Task: estimate the LDA result for monoclinic zirconium monogermanide in P2_1/m, No. 11.
Answer: near-Fermi-level density of states (DOS, window half-width ≈ 0.4 eV) 0.396 states/eV per atom